Computed values

When Zr$_{3}$C$_{2}$Te (P6$_{3}$/mmc, No. 194) is calculated with r²SCAN, the bulk modulus B$_{0}$ is 164 GPa.
We ran r2SCAN+U+rVV10 on CuGa2(SeO3)4 (P21/c) and found that its bulk modulus B$_{0}$ is 31 GPa.
We ran r²SCAN on Ni$_{6}$Pb$_{3}$As$_{5}$ (P$\bar{3}$m1, No. 164) and found that its bulk modulus B$_{0}$ is 67 GPa.
When BaAl$_{2}$As$_{2}$ (P2$_{1}$/c, No. 14) is calculated with DFT-LDA, the bulk modulus B$_{0}$ is 45 GPa.